{"compound": "tetragonal O₃PbTi", "space_group": "P4mm, no. 99", "system": "carbon dopant on a titanium site, using elemental reference phases for the atomic chemical potentials", "method": "HSE06", "remark": "a hybrid suits this metal reservoir poorly; not checked against measurements", "formation energy (E_F = E_g/2) [eV]": 6.62, "most stable charge state with the Fermi level at midgap [e]": 0.00, "E_f(q = +2, E_F = E_VBM) [eV]": 6.42, "E_f(q = 0, E_F = E_VBM) [eV]": 6.62}
{"compound": "alpha-Si3N4", "space_group": "P31c", "system": "interstitial Zn, with the pure elements as reservoirs", "method": "r²SCAN with HSE06 band edges", "remark": "a lower state may be missing; not checked against measurements", "formation energy (E_F = E_g/2) [eV]": 3.48, "most stable charge state with the Fermi level at midgap [e]": 1}
{"compound": "GaInO₄Zn", "space_group": "R3m, no. 160", "system": "bismuth dopant on an indium site, using elemental reference phases for the atomic chemical potentials", "method": "HSE06", "remark": "not checked against measurements", "formation energy (E_F = E_g/2) [eV]": 1.95, "most stable charge state with the Fermi level at midgap [e]": 2, "E_f(q = +2, E_F = E_VBM) [eV]": -1.09, "E_f(q = 0, E_F = E_VBM) [eV]": 2.10}
{"compound": "rhombohedral Sb2Te3", "space_group": "R-3m", "system": "Na on Sb's site, with the pure elements as reservoirs", "method": "rev-vdW-DF2 with HSE06 band edges", "remark": "an unsure finite-size correction; not checked against measurements", "formation energy (E_F = E_g/2) [eV]": -1.36, "most stable charge state with the Fermi level at midgap [e]": -2}
{"compound": "AlAs", "system": "germanium dopant on an aluminum site, using elemental reference phases for the atomic chemical potentials", "method": "rev-vdW-DF2 with HSE06 band edges", "remark": "not checked against measurements", "formation energy (E_F = E_g/2) [eV]": 1.29, "most stable charge state with the Fermi level at midgap [e]": 1}
{"compound": "2H-S₂W", "space_group": "P6₃/mmc, no. 194", "system": "phosphorus dopant on a tungsten site, using elemental reference phases for the atomic chemical potentials", "method": "r²SCAN+rVV10 with HSE06 band edges", "remark": "not checked against measurements", "formation energy (E_F = E_g/2) [eV]": 4.93, "most stable charge state with the Fermi level at midgap [e]": -1}
{"compound": "alpha-Ga₂O₃", "system": "interstitial copper, using elemental reference phases for the atomic chemical potentials", "method": "rev-vdW-DF2 with HSE06 band edges", "remark": "a lower state may be missing; not checked against measurements", "formation energy (E_F = E_g/2) [eV]": 2.65, "most stable charge state with the Fermi level at midgap [e]": 2}
{"compound": "CuAu-I Ga₀.₅Al₀.₅As", "system": "gadolinium dopant on a gallium site, chemically ordered alloy, elemental reservoirs (Δμ_i = 0 for all species)", "method": "rev-vdW-DF2 with HSE06 band edges", "remark": "the guest's 4f shell is frozen; not checked against measurements", "formation energy (E_F = E_g/2) [eV]": -0.10, "most stable charge state with the Fermi level at midgap [e]": 0.00}